Computed values

first transition state in the aqueous cleavage of the Si-N bond of Si(OSiH3)3-NHSiH3 (a cluster model of silicon oxynitride) by F⁻ with NH4⁺, 3 further explicit waters, etchant at 1 mol/L, its parts already together, associative path; at this point: Si-F forms by B3LYP-D4/C-PCM -> r(Si–N_leaving) 1.719 angstrom, unsigned wavenumber of the imaginary mode 109 1/cm, forming Si–F bond distance 2.355 angstrom, angle of the bond being formed to the leaving-group bond 79 °
SiH4* → SiH3* + H* on I-precovered, Si-terminated NbSi2(10-12) (5.2 I/nm²), 1.53 nm² surface supercell by optB88-vdW//rev-vdW-DF2 (remark: the same calculation in rev-vdW-DF2 missed its lab check on clean surfaces' barriers; the layer rearranges into a higher form than its reference, and a lower one may exist; an adsorbed state may be short-lived; the surface itself rearranges) -> reverse barrier referenced to the products adsorbed separately 0.94 eV
zircon-type HfSiO4, defect pair of substitutional F on the O site and substitutional Y on the Hf site, charge -1, spin 1/2, about Cs symmetry, nucleus: O with 1 Si at 1.63 Å and 2 Hf at 2.10 to 2.16 Å, 1.63 Å from the atom with the most spin by PBEsol on HSE06 geometries (remark: this charge is never the stable one) -> ¹⁷O Fermi contact term -94.1 MHz, ¹⁷O anisotropic HFCC A_aniso (A∥ = A_iso + 2A_aniso) -9.27 MHz, ¹⁷O quadrupole coupling constant -2.40 MHz, spin density integrated over the atom's Voronoi cell 0.071 electrons
parallel bilayer of WSi2N4 on MoSi2N4 sliding from AbBcBbA BcCaCcB to AbBcBbA CaAbAaC stacking, stacking order: bottom → top, anions: uppercase, in-plane lattices: strained to match by rev-vdW-DF2 (remark: not checked against measurements) -> peak interlayer shear stress (out of AbBcBbA CaAbAaC stacking) 470 MPa